Calculated properties

low-density amorphous InGaZnO4 (5.24 g/cm³), Zn atom (bonded to 4 O; 3.54 Å from the defect) at interstitial H (charge +1; as a hydroxyl; nearest metals Ga at 2.3 Å, Zn at 2.6 Å, Zn at 2.8 Å, Ga at 3.3 Å and In at 3.5 Å) by LAK on r2SCAN geometries (remark: such values missed their lab check; a learned potential made the glass) => ⁶⁷Zn NQCC (C_Q) -17.4 MHz